Calculated properties

According to DFT (PBEsol), CaAsO3 (Fm-3m) has a ρ of 4.636 g/cm3, a ⟨d_NN⟩ of 2.048 Å, an a-axis length of 7.759 Å and a ⟨d_NN⟩ (Ca site, 12-fold coordination) of 2.745 Å.
According to DFT (PBEsol), ordered BaZr0.5Ti0.5O3 (P4/mmm) has a ρ of 6.202 g/cm3, a ⟨d_NN⟩ of 2.173 Å, an a-axis length of 4.097 Å, a c of 8.131 Å and a ⟨d_NN⟩ (Ba site, 12-fold coordination) of 2.890 Å.
At the DFT (PBE) level, Pb3HfTi2O9 (P4/mmm) shows a ρ of 8.752 g/cm3, a ⟨d_NN⟩ of 2.151 Å, an a-axis length of 4.051 Å, a c of 12.02 Å and a ⟨d_NN⟩ (Hf site, 6-fold coordination) of 2.056 Å.
At the rVV10 level, PbSnCl6 (Pmma) shows a ρ of 3.851 g/cm3, a ⟨d_NN⟩ of 2.732 Å, an a-axis length of 6.859 Å, a unit-cell parameter b of 10.84 Å, a c of 6.247 Å and a ⟨d_NN⟩ (Sn site, 6-fold coordination) of 2.667 Å.